First-principles data

- substrate-free Hf0.5Zr0.5O2 film with a thickness of 8 cation layers, cut parallel to the (101) plane of the polar Pca21 crystal, polar axis: c, ordering: alternate Hf/Zr planes, surface substitution: O → NH, count on each face: 3 per 37 Å² cell: r²SCAN+rVV10 (remark: not checked against measurements; it may have no barrier to the lower form; only metastable) interlayer spacing between cation layers 2 and 3 (numbered from the positively polarized surface) 1.891 Å